Computed values

| Crystal | Case | Functional | Remark | Change in out-of-plane polarization from 0 to 1 MV/cm, for the softer sign of the field [μC/cm²] | Stored energy density at an out-of-plane field of 1 MV/cm in the softer direction [J/cm³] |
|---|---|---|---|---|---|
| perovskite SrTiO3 with 1 Sr replaced by La and 1 Ti by Al in a supercell of 4 formula units | lowest-energy configuration found, (001) film under -3% biaxial strain, space group P2, pseudocubic axes with a ≤ b, single domain, constant strain, 0 K | r2SCAN+rVV10 with PBEsol's Born charges and ε∞ | this method missed its lab check; for one orientation of the dopants; r2SCAN+rVV10 missed a lab check of how strain shifts anatase's soft mode; omits the quantum motion that keeps real SrTiO3 non-polar | 9.15 | 4.24 |
| perovskite compound SrTiO3 | (111) film clamped to the lattice of SrIrO3, space group Cc, pseudocubic axes a ≤ b ≤ c, single domain at 0 K and fixed strain | DFT-LDA | the same calculation in r2SCAN+rVV10 missed its lab check; functionals disagree on how polar it is; seems to include a switch that may be irreversible; the cell is polar, so this may be a frozen ferroelectric's response; r2SCAN+rVV10 missed a lab check of how strain shifts anatase's soft mode; omits the quantum motion that keeps real SrTiO3 non-polar | 31.52 | 5.33 |